F-43m BP(111)B on R-3m YOF(0001) was studied in r²SCAN+rVV10, where its work of separation equals 0.396 J/m², its shortest distance across equals 3.01 Å and its interface dipole equals 0.0143 eV. Within r²SCAN with HSE06 band edges, a CaPt/a-ZrO₂ gate stack (remark: a learned potential made the glass; doubtful) is found to have a hole barrier of 4.28 eV. Within r²SCAN, Ru on ZnS(110) is found to have an interface energy of 1.86 J/m². tetragonal Tl₅Ca₂Cd₆Te₅F₁₁ (space group P-4m2, #115) (spin-paired calculation) was studied in r²SCAN+rVV10, where its density equals 6.55 g/cm³ and its cohesive energy equals 3.51 eV/atom. Within r²SCAN+rVV10, the cubic Fe(110)/cubic GaN(110) interface, lattice match 2 is found to have a shortest distance across of 1.90 Å and an interface dipole of 0.780 eV. Within r²SCAN+rVV10 with HSE06 band edges, P-3m1 CaO2H2(0001) on P63/mmc MoS2(0001) is found to have a valence offset (film less substrate) of -0.333 eV and a conduction offset (film less substrate) of 4.36 eV. Within r²SCAN+rVV10, the cubic ScPd₃(111)/hexagonal AlN(11-20) interface is found to have a shortest distance across of 2.16 Å and an interface dipole of 0.323 eV. Within r²SCAN, tetragonal ordered In₀.₅Ga₀.₅ZrTe (space group P-4m2, #115) is found to have a bulk modulus of 88 GPa. Fm-3m Cu(111) on Fm-3m Na2Te(111) was studied in r²SCAN+rVV10 with HSE06 band edges (remark: this method failed a lab check: a barrier's change between two metals on one substrate), where its electron barrier equals 0.449 eV and its hole barrier equals 2.27 eV. the tetragonal MoSi₂(001)/cubic KCl(100) interface was studied in r²SCAN+rVV10, where its shortest distance across equals 3.78 Å and its interface dipole equals 0.448 eV. Within r²SCAN with HSE06 band edges, Pt3Nb on amorphous ZrO2 (remark: a learned potential made the glass; doubtful) is found to have a hole barrier of 3.26 eV. BaCN2 (space group R-3c) was studied in TASK, where its theoretical excess of the least direct gap over the band gap in TASK equals 0.01 eV. the A-type Nd₂O₃(0001)/monoclinic PbTi₃O₇(001) heterointerface was studied in r²SCAN+rVV10 with HSE06 band edges (remark: 4f levels left out), where its valence offset (film less substrate) equals 0.409 eV and its conduction offset (film less substrate) equals 2.40 eV. the cubic GaAs(100)/tetragonal CaHI(001) interface was studied in r²SCAN+rVV10, where its work of separation equals 0.315 J/m², its shortest distance across equals 3.43 Å and its interface dipole equals 0.441 eV. orthorhombic Ti₂AlSi₂ (space group Pmmn, #59) was studied in r²SCAN, where its density equals 4.00 g/cm³, its energy above competing phases equals 48 meV/atom, its cohesive energy equals 5.07 eV/atom and its states at Fermi level equals 0.51 per eV per atom. Within r²SCAN+rVV10, Pm-3m KMgF3(100) on I4/mmm K2MgH4(001) is found to have a work of separation of 1.22 J/m², a shortest distance across of 1.96 Å and an interface dipole of 1.12 eV.